First-principles data

pristine RuAl (110) facet, surface Ru atom (bonded to 6 Al and 4 Ru, and to Cl of the adsorbate; 0.2 Å above the adsorbate-free surface's top heavy atom; one of 4 alike) beside intact adsorbed WCl5, coverage 1.00 × 10¹⁴ cm⁻²
functional: PBEsol ΔSCF on r2SCAN+rVV10 geometries
remark: its lab check passed, but had no case like this; its calibration, in a metal, may not carry over; at best metastable, as a reacted form is lower
ruthenium 3d5/2 electron binding energy below the Fermi level after calibration against a single experimental peak: 278.96 eV

amorphous InGaZnO4 of low density (5.24 g/cm³), O atom (neighbours Ga at 1.86 Å (which has 4 O), Zn at 1.95 Å (4 O), In at 2.11 Å (5 O)), defect-free, quenched sample 1, 1 eV broadening, energy scale calibrated to ZnO's measured peak
functional: r2SCAN with a full core hole
remark: such values missed their lab check; a learned potential made the glass
O K-edge XANES onset energy at σ = 0.25 Mb: 531.71 eV
center of gravity of the O K-edge absorption from 528 to 548 eV: 538.47 eV
energy of the 1st of 3 peaks in the oxygen K-edge X-ray absorption spectrum: 534.0 eV
O K-edge absorption peak energy (2nd of 3 peaks): 536.0 eV
hν at O K-edge XAS peak 3 of 3: 544.9 eV

CF2 over a complete fcc-hollow H adlayer on Ru(0001), molecularly adsorbed at 0.99 per nm²
functional: vdW-DF2
remark: at best metastable, as a reacted form is lower in r2SCAN+rVV10; a bond of the surface opens
shortest C-Ru bond length between adsorbate and surface: 2.10 Å

Ag at the Σ17 (410)[001] symmetric tilt grain boundary in fcc Cu, substituting for Cu, 1.26 solute atoms per nm²
functional: r2SCAN
minimum Ag–Cu separation: 2.65 Å
q_Bader(Ag solute): -0.02 e
increase in normal expansion over the pure, solute-free grain boundary: 0.04 Å

corundum (Al2O3), Zn_{i} defect
functional: HSE06
remark: a lower state may be missing; the host's gap may be too narrow; this method missed its lab check
(+2/0) thermodynamic transition level above the valence band edge: 6.58 eV
(+2/0) thermodynamic transition level below the conduction band edge: 1.53 eV
(0/-2) thermodynamic transition level above the valence band edge: 7.57 eV
(0/-2) thermodynamic transition level below the conduction band edge: 0.54 eV

Be-Si co-doped wurtzite GaN with 25% Be and 25% Si on the cation sites, zero stress, one Ga24Be12Si12N48 special quasirandom structure (SQS)
functional: r2SCAN
remark: not checked against measurements
static dielectric tensor component ε_11 = ε_22 at constant strain (3 ∥ c): 9.99
static dielectric constant parallel to c at constant strain, ε_∥^S: 10.81

Au on S's site in free-standing monolayer 2H-MoS2
functional: rev-vdW-DF2
remark: a lower bound, as the guest's own compounds aren't counted; not checked against measurements
defect formation energy in the neutral charge state, Mo-rich limit, bulk fcc Au as the Au reservoir: 2.00 eV
defect formation energy in the neutral charge state, S-rich limit, bulk fcc Au as the Au reservoir: 3.34 eV

interstitial O2 in a-InGaZnO with In:Ga:Zn = 10:1:1, cavity-adjacent position occupied in the 0 charge state by spin-triplet O2, both O atoms uncoordinated by metal
functional: HSE06 (relaxed in HSE06)
remark: a learned potential made the glass; not checked against measurements, and a related check on crystals missed; one site in one model
(0/-1) thermodynamic transition level below the conduction band edge: 0.36 eV